Simulation summary

crystal	symmetry	system	method	remark	result
wurtzite gallium(III) nitride	-	Sn-on-Ga substitution (SnGa), defect charge +1, concentration 1e20 cm⁻³, carrier-phonon scattering not included	PBEsol (partly with r2SCAN force constants) + T-matrix and Boltzmann transport	the same calculation in r2SCAN missed its lab check on dopants that give free carriers	mean phonon-defect scattering rate at 1 THz (mass perturbation only) 0.026 ns⁻¹; mean phonon-defect scattering rate at 1.5 THz (mass perturbation only) 0.15 ns⁻¹; mean phonon-defect scattering rate at 2 THz (mass perturbation only) 0.55 ns⁻¹; mean phonon-defect scattering rate at 3 THz (mass perturbation only) 5.6 ns⁻¹; mean phonon-defect scattering rate at 4 THz (mass perturbation only) 41 ns⁻¹; mean phonon-defect scattering rate at 6 THz (mass perturbation only) 19 ns⁻¹
zinc-blende boron nitride	-	Fe-on-B substitution (FeB), defect charge +1, concentration 1e20 cm⁻³, carrier-phonon scattering not included	PBEsol (partly with r2SCAN force constants) + T-matrix and Boltzmann transport	the same calculation in r2SCAN missed its lab check on dopants that give free carriers; from a small supercell, whose images affect the defect strongly	mean phonon-defect scattering rate at 3 THz (mass perturbation only) 0.36 ns⁻¹; mean phonon-defect scattering rate at 4 THz (mass perturbation only) 1.4 ns⁻¹; mean phonon-defect scattering rate at 6 THz (mass perturbation only) 13 ns⁻¹; mean phonon-defect scattering rate at 8 THz (mass perturbation only) 130 ns⁻¹; mean phonon-defect scattering rate at 12 THz (mass perturbation only) 140 ns⁻¹; mean phonon-defect scattering rate at 16 THz (mass perturbation only) 71 ns⁻¹
zinc-blende indium(III) arsenide	-	Cl-on-As substitution (ClAs), defect charge +2, concentration 1e20 cm⁻³, carrier-phonon scattering not included	r2SCAN + T-matrix and Boltzmann transport	this method missed its lab check on dopants that give free carriers; the host's gap nearly or wholly closes in this functional	mean phonon-defect scattering rate at 0.5 THz (mass perturbation only) 0.0072 ns⁻¹; mean phonon-defect scattering rate at 1 THz (mass perturbation only) 0.16 ns⁻¹; mean phonon-defect scattering rate at 1.5 THz (mass perturbation only) 2.1 ns⁻¹; mean phonon-defect scattering rate at 2 THz (mass perturbation only) 3.0 ns⁻¹
cubic diamond (carbon)	-	substitutional Na (NaC), charge state +1, 2 unpaired electrons, free-carrier scattering neglected, defect concentration 1 × 10²⁰ cm⁻³	PBEsol (partly with r2SCAN force constants) + T-matrix and Boltzmann transport	the same calculation in r2SCAN missed its lab check on dopants that give free carriers; leaves out scattering by the defect's spin or reorientation; rough, as its spin state depends on the k-points; sensitive to a small gap between the defect's levels	mean phonon-defect scattering rate at 4 THz (mass perturbation only) 0.040 ns⁻¹; mean phonon-defect scattering rate at 6 THz (mass perturbation only) 0.23 ns⁻¹; mean phonon-defect scattering rate at 8 THz (mass perturbation only) 0.86 ns⁻¹; mean phonon-defect scattering rate at 12 THz (mass perturbation only) 8.3 ns⁻¹; mean phonon-defect scattering rate at 16 THz (mass perturbation only) 51 ns⁻¹; mean phonon-defect scattering rate at 24 THz (mass perturbation only) 41 ns⁻¹
3C-silicon carbide	F-43m, No. 216	Ba-on-C substitution (BaC), defect charge +4, concentration 1e20 cm⁻³, carrier-phonon scattering not included	PBEsol (partly with r2SCAN force constants) + T-matrix and Boltzmann transport	the same calculation in r2SCAN missed its lab check on dopants that give free carriers; from a small supercell, whose images affect the defect strongly	mean phonon-defect scattering rate at 2 THz (mass perturbation only) 2.2 ns⁻¹; mean phonon-defect scattering rate at 3 THz (mass perturbation only) 22 ns⁻¹; mean phonon-defect scattering rate at 4 THz (mass perturbation only) 250 ns⁻¹; mean phonon-defect scattering rate at 6 THz (mass perturbation only) 170 ns⁻¹; mean phonon-defect scattering rate at 8 THz (mass perturbation only) 72 ns⁻¹; mean phonon-defect scattering rate at 12 THz (mass perturbation only) 90 ns⁻¹
α-Ga2O3	R-3c	Ge on Ga's site, charge +1, no free-carrier scattering, 1e20 defects/cm³	HSE06 (partly with r2SCAN force constants) + T-matrix and Boltzmann transport	the same calculation in r2SCAN missed its lab check on dopants that give free carriers	mean phonon-defect scattering rate at 1.5 THz (mass perturbation only) 0.00046 ns⁻¹; mean phonon-defect scattering rate at 2 THz (mass perturbation only) 0.0017 ns⁻¹; mean phonon-defect scattering rate at 3 THz (mass perturbation only) 0.013 ns⁻¹; mean phonon-defect scattering rate at 4 THz (mass perturbation only) 0.098 ns⁻¹; mean phonon-defect scattering rate at 6 THz (mass perturbation only) 0.16 ns⁻¹; mean phonon-defect scattering rate at 8 THz (mass perturbation only) 0.21 ns⁻¹
c-silicon	-	substitutional In (InSi), defect charge -1, concentration 1e20 cm⁻³, carrier-phonon scattering not included	r2SCAN + T-matrix and Boltzmann transport	this method missed its lab check on dopants that give free carriers	mean phonon-defect scattering rate at 1 THz (mass perturbation only) 0.30 ns⁻¹; mean phonon-defect scattering rate at 1.5 THz (mass perturbation only) 2.0 ns⁻¹; mean phonon-defect scattering rate at 2 THz (mass perturbation only) 11 ns⁻¹; mean phonon-defect scattering rate at 3 THz (mass perturbation only) 290 ns⁻¹; mean phonon-defect scattering rate at 4 THz (mass perturbation only) 91 ns⁻¹; mean phonon-defect scattering rate at 6 THz (mass perturbation only) 60 ns⁻¹
zinc-blende AlP	F-43m	C on P's site, charge -1, no free-carrier scattering, 1e20 defects/cm³	r2SCAN + T-matrix and Boltzmann transport	this method missed its lab check on dopants that give free carriers	mean phonon-defect scattering rate at 1 THz (mass perturbation only) 0.016 ns⁻¹; mean phonon-defect scattering rate at 1.5 THz (mass perturbation only) 0.083 ns⁻¹; mean phonon-defect scattering rate at 2 THz (mass perturbation only) 0.28 ns⁻¹; mean phonon-defect scattering rate at 3 THz (mass perturbation only) 1.8 ns⁻¹; mean phonon-defect scattering rate at 4 THz (mass perturbation only) 8.2 ns⁻¹; mean phonon-defect scattering rate at 6 THz (mass perturbation only) 24 ns⁻¹
gallium antimonide-I	-	Ge-on-Ga substitution (GeGa), defect charge +1, concentration 1e20 cm⁻³, carrier-phonon scattering not included	r2SCAN + T-matrix and Boltzmann transport	this method missed its lab check on dopants that give free carriers; the change in the bonds probably reaches beyond the atoms calculated	mean phonon-defect scattering rate at 0.5 THz (mass perturbation only) 3.4e-05 ns⁻¹; mean phonon-defect scattering rate at 1 THz (mass perturbation only) 0.00082 ns⁻¹; mean phonon-defect scattering rate at 1.5 THz (mass perturbation only) 0.014 ns⁻¹; mean phonon-defect scattering rate at 2 THz (mass perturbation only) 0.041 ns⁻¹; mean phonon-defect scattering rate at 3 THz (mass perturbation only) 0.0045 ns⁻¹
zinc-blende Ge0.5Si0.5	-	Ru-on-Ge substitution (RuGe), ordered host, 1×10²⁰ defects per cm³ in charge state 0	r2SCAN + T-matrix and Boltzmann transport	this method missed its lab check; the real, disordered material conducts heat much less well	mean phonon-defect scattering rate at 0.5 THz (mass perturbation only) 0.0015 ns⁻¹; mean phonon-defect scattering rate at 1 THz (mass perturbation only) 0.027 ns⁻¹; mean phonon-defect scattering rate at 1.5 THz (mass perturbation only) 0.18 ns⁻¹; mean phonon-defect scattering rate at 2 THz (mass perturbation only) 0.94 ns⁻¹; mean phonon-defect scattering rate at 3 THz (mass perturbation only) 14 ns⁻¹; mean phonon-defect scattering rate at 4 THz (mass perturbation only) 9.4 ns⁻¹
alpha-Al2O3	R-3c	Mo on Al's site, charge +3, no free-carrier scattering, 1e20 defects/cm³	HSE06 (partly with r2SCAN force constants) + T-matrix and Boltzmann transport	the same calculation in r2SCAN missed its lab check on dopants that give free carriers	mean phonon-defect scattering rate at 2 THz (mass perturbation only) 0.61 ns⁻¹; mean phonon-defect scattering rate at 3 THz (mass perturbation only) 4.7 ns⁻¹; mean phonon-defect scattering rate at 4 THz (mass perturbation only) 32 ns⁻¹; mean phonon-defect scattering rate at 6 THz (mass perturbation only) 190 ns⁻¹; mean phonon-defect scattering rate at 8 THz (mass perturbation only) 80 ns⁻¹; mean phonon-defect scattering rate at 12 THz (mass perturbation only) 41 ns⁻¹
rock-salt magnesia	-	Se-on-O substitution (SeO), 1 × 10²⁰ neutral defects per cubic centimeter	HSE06 (partly with r2SCAN force constants) + T-matrix and Boltzmann transport	the same calculation in r2SCAN missed its lab check	mean phonon-defect scattering rate at 2 THz (mass perturbation only) 0.73 ns⁻¹; mean phonon-defect scattering rate at 3 THz (mass perturbation only) 5.3 ns⁻¹; mean phonon-defect scattering rate at 4 THz (mass perturbation only) 31 ns⁻¹; mean phonon-defect scattering rate at 6 THz (mass perturbation only) 170 ns⁻¹; mean phonon-defect scattering rate at 8 THz (mass perturbation only) 30 ns⁻¹; mean phonon-defect scattering rate at 12 THz (mass perturbation only) 19 ns⁻¹
c-boron phosphide	-	Sb-on-B substitution (SbB), defect charge +1, spin moment 1 μB, 1×10²⁰ defects per cm³, phonon-electron scattering not included	HSE06 (partly with r2SCAN force constants) + T-matrix and Boltzmann transport	the same calculation in r2SCAN missed its lab check on dopants that give free carriers; leaves out scattering by the defect's spin or reorientation; from a small supercell, whose images affect the defect strongly	mean phonon-defect scattering rate at 1.5 THz (mass perturbation only) 0.53 ns⁻¹; mean phonon-defect scattering rate at 2 THz (mass perturbation only) 2.0 ns⁻¹; mean phonon-defect scattering rate at 3 THz (mass perturbation only) 21 ns⁻¹; mean phonon-defect scattering rate at 4 THz (mass perturbation only) 290 ns⁻¹; mean phonon-defect scattering rate at 6 THz (mass perturbation only) 120 ns⁻¹; mean phonon-defect scattering rate at 8 THz (mass perturbation only) 76 ns⁻¹
ZB indium(III) phosphide	-	C-on-In substitution (CIn), defect charge +1, concentration 1e20 cm⁻³, carrier-phonon scattering not included	PBEsol (partly with r2SCAN force constants) + T-matrix and Boltzmann transport	the same calculation in r2SCAN missed its lab check on dopants that give free carriers	mean phonon-defect scattering rate at 0.5 THz (mass perturbation only) 0.045 ns⁻¹; mean phonon-defect scattering rate at 1 THz (mass perturbation only) 0.80 ns⁻¹; mean phonon-defect scattering rate at 1.5 THz (mass perturbation only) 5.5 ns⁻¹; mean phonon-defect scattering rate at 2 THz (mass perturbation only) 27 ns⁻¹; mean phonon-defect scattering rate at 3 THz (mass perturbation only) 210 ns⁻¹
aluminum antimonide	F-43m, No. 216	C-on-Al substitution (CAl), defect charge +1, concentration 1e20 cm⁻³, carrier-phonon scattering not included	PBEsol (partly with r2SCAN force constants) + T-matrix and Boltzmann transport	the same calculation in r2SCAN missed its lab check on dopants that give free carriers	mean phonon-defect scattering rate at 0.5 THz (mass perturbation only) 0.0013 ns⁻¹; mean phonon-defect scattering rate at 1 THz (mass perturbation only) 0.026 ns⁻¹; mean phonon-defect scattering rate at 1.5 THz (mass perturbation only) 0.35 ns⁻¹; mean phonon-defect scattering rate at 2 THz (mass perturbation only) 1.5 ns⁻¹; mean phonon-defect scattering rate at 3 THz (mass perturbation only) 0.80 ns⁻¹
bixbyite indium(III) oxide	Ia-3, No. 206	Al-on-In substitution (AlIn), S6 site of the In sublattice, no net charge, 1x10^20 defects per cm^3	PBEsol (partly with r2SCAN force constants) + T-matrix and Boltzmann transport	the same calculation in r2SCAN missed its lab check	mean phonon-defect scattering rate at 0.5 THz (mass perturbation only) 0.0097 ns⁻¹; mean phonon-defect scattering rate at 1 THz (mass perturbation only) 0.15 ns⁻¹; mean phonon-defect scattering rate at 1.5 THz (mass perturbation only) 0.70 ns⁻¹; mean phonon-defect scattering rate at 2 THz (mass perturbation only) 2.2 ns⁻¹; mean phonon-defect scattering rate at 3 THz (mass perturbation only) 16 ns⁻¹; mean phonon-defect scattering rate at 4 THz (mass perturbation only) 33 ns⁻¹
zincite (zinc(II) oxide)	-	P-on-O substitution (PO), defect charge -1, concentration 1e20 cm⁻³, carrier-phonon scattering not included	HSE06 (partly with r2SCAN force constants) + T-matrix and Boltzmann transport	the same calculation in r2SCAN missed its lab check on dopants that give free carriers; the change in the bonds probably reaches beyond the atoms calculated; the longest shear waves are probably too slow	mean phonon-defect scattering rate at 0.5 THz (mass perturbation only) 0.00056 ns⁻¹; mean phonon-defect scattering rate at 1 THz (mass perturbation only) 0.0081 ns⁻¹
β-silicon nitride	-	Ta-on-Si substitution (TaSi), defect charge +1, concentration 1e20 cm⁻³, carrier-phonon scattering not included	r2SCAN + T-matrix and Boltzmann transport	this method missed its lab check on dopants that give free carriers; this method makes the pure crystal's conductivity far too high	mean phonon-defect scattering rate at 2 THz (mass perturbation only) 6.2 ns⁻¹; mean phonon-defect scattering rate at 3 THz (mass perturbation only) 83 ns⁻¹; mean phonon-defect scattering rate at 4 THz (mass perturbation only) 360 ns⁻¹; mean phonon-defect scattering rate at 6 THz (mass perturbation only) 150 ns⁻¹; mean phonon-defect scattering rate at 8 THz (mass perturbation only) 84 ns⁻¹; mean phonon-defect scattering rate at 12 THz (mass perturbation only) 71 ns⁻¹
cubic aluminum arsenide	-	P-on-As substitution (PAs), 1 × 10²⁰ neutral defects per cubic centimeter	PBEsol (partly with r2SCAN force constants) + T-matrix and Boltzmann transport	the same calculation in r2SCAN missed its lab check	mean phonon-defect scattering rate at 0.5 THz (mass perturbation only) 0.0067 ns⁻¹; mean phonon-defect scattering rate at 1 THz (mass perturbation only) 0.11 ns⁻¹; mean phonon-defect scattering rate at 1.5 THz (mass perturbation only) 0.65 ns⁻¹; mean phonon-defect scattering rate at 2 THz (mass perturbation only) 2.9 ns⁻¹; mean phonon-defect scattering rate at 3 THz (mass perturbation only) 26 ns⁻¹; mean phonon-defect scattering rate at 4 THz (mass perturbation only) 63 ns⁻¹
indium gallium zinc oxide	R3m, No. 160	Y-on-Ga substitution (YGa), ordered host, 1×10²⁰ defects per cm³ in charge state 0	r2SCAN + T-matrix and Boltzmann transport	this method missed its lab check; the real, disordered material conducts heat much less well	mean phonon-defect scattering rate at 0.5 THz (mass perturbation only) 0.00043 ns⁻¹; mean phonon-defect scattering rate at 1 THz (mass perturbation only) 0.0069 ns⁻¹; mean phonon-defect scattering rate at 1.5 THz (mass perturbation only) 0.038 ns⁻¹; mean phonon-defect scattering rate at 2 THz (mass perturbation only) 0.12 ns⁻¹; mean phonon-defect scattering rate at 3 THz (mass perturbation only) 0.26 ns⁻¹; mean phonon-defect scattering rate at 4 THz (mass perturbation only) 2.3 ns⁻¹
2H-aluminum nitride	-	Sb-on-Al substitution (SbAl), defect charge +2, concentration 1e20 cm⁻³, carrier-phonon scattering not included	HSE06 (partly with r2SCAN force constants) + T-matrix and Boltzmann transport	the same calculation in r2SCAN missed its lab check on dopants that give free carriers	mean phonon-defect scattering rate at 2 THz (mass perturbation only) 2.1 ns⁻¹; mean phonon-defect scattering rate at 3 THz (mass perturbation only) 19 ns⁻¹; mean phonon-defect scattering rate at 4 THz (mass perturbation only) 180 ns⁻¹; mean phonon-defect scattering rate at 6 THz (mass perturbation only) 140 ns⁻¹; mean phonon-defect scattering rate at 8 THz (mass perturbation only) 59 ns⁻¹; mean phonon-defect scattering rate at 12 THz (mass perturbation only) 70 ns⁻¹
rutile stannic oxide	-	B-on-Sn substitution (BSn), q = -1, B relaxed into a vacancy–B_i-like complex, phonon–electron scattering omitted, n_def = 1 × 10^20 cm^-3	r2SCAN + T-matrix and Boltzmann transport	this method missed its lab check on dopants that give free carriers	mean phonon-defect scattering rate at 1.5 THz (mass perturbation only) 0.57 ns⁻¹; mean phonon-defect scattering rate at 2 THz (mass perturbation only) 1.8 ns⁻¹; mean phonon-defect scattering rate at 3 THz (mass perturbation only) 9.1 ns⁻¹; mean phonon-defect scattering rate at 4 THz (mass perturbation only) 29 ns⁻¹; mean phonon-defect scattering rate at 6 THz (mass perturbation only) 63 ns⁻¹; mean phonon-defect scattering rate at 8 THz (mass perturbation only) 38 ns⁻¹
bromellite (beryllia)	-	Ge-on-Be substitution (GeBe), 1 × 10²⁰ neutral defects per cubic centimeter	r2SCAN + T-matrix and Boltzmann transport	this method missed its lab check	mean phonon-defect scattering rate at 3 THz (mass perturbation only) 4.4 ns⁻¹; mean phonon-defect scattering rate at 4 THz (mass perturbation only) 27 ns⁻¹; mean phonon-defect scattering rate at 6 THz (mass perturbation only) 390 ns⁻¹; mean phonon-defect scattering rate at 8 THz (mass perturbation only) 94 ns⁻¹; mean phonon-defect scattering rate at 12 THz (mass perturbation only) 51 ns⁻¹; mean phonon-defect scattering rate at 16 THz (mass perturbation only) 64 ns⁻¹
germanium-I	-	substitutional Te (TeGe), defect charge +2, concentration 1e20 cm⁻³, carrier-phonon scattering not included	PBEsol (partly with r2SCAN force constants) + T-matrix and Boltzmann transport	the same calculation in r2SCAN missed its lab check on dopants that give free carriers; from a small supercell, whose images affect the defect strongly; the host's gap nearly or wholly closes in this functional	mean phonon-defect scattering rate at 0.5 THz (mass perturbation only) 0.0084 ns⁻¹; mean phonon-defect scattering rate at 1 THz (mass perturbation only) 0.18 ns⁻¹; mean phonon-defect scattering rate at 1.5 THz (mass perturbation only) 2.6 ns⁻¹; mean phonon-defect scattering rate at 2 THz (mass perturbation only) 16 ns⁻¹; mean phonon-defect scattering rate at 3 THz (mass perturbation only) 9.3 ns⁻¹; mean phonon-defect scattering rate at 4 THz (mass perturbation only) 4.0 ns⁻¹
zinc-blende GaAs	F-43m	N on As's site, neutral, 1e20 defects/cm³	PBEsol (partly with r2SCAN force constants) + T-matrix and Boltzmann transport	the same calculation in r2SCAN missed its lab check	mean phonon-defect scattering rate at 0.5 THz (mass perturbation only) 0.010 ns⁻¹; mean phonon-defect scattering rate at 1 THz (mass perturbation only) 0.17 ns⁻¹; mean phonon-defect scattering rate at 1.5 THz (mass perturbation only) 1.1 ns⁻¹; mean phonon-defect scattering rate at 2 THz (mass perturbation only) 5.8 ns⁻¹; mean phonon-defect scattering rate at 3 THz (mass perturbation only) 24 ns⁻¹; mean phonon-defect scattering rate at 4 THz (mass perturbation only) 7.0 ns⁻¹
monoclinic ZrO2	P21/c	N on O's site, threefold O site, charge -1, no free-carrier scattering, 1e20 defects/cm³	r2SCAN + T-matrix and Boltzmann transport	this method missed its lab check on dopants that give free carriers; the host's anharmonic force constants fit less well than usual	mean phonon-defect scattering rate at 1.5 THz (mass perturbation only) 0.00030 ns⁻¹; mean phonon-defect scattering rate at 2 THz (mass perturbation only) 0.0010 ns⁻¹; mean phonon-defect scattering rate at 3 THz (mass perturbation only) 0.0086 ns⁻¹; mean phonon-defect scattering rate at 4 THz (mass perturbation only) 0.11 ns⁻¹; mean phonon-defect scattering rate at 6 THz (mass perturbation only) 0.56 ns⁻¹; mean phonon-defect scattering rate at 8 THz (mass perturbation only) 3.1 ns⁻¹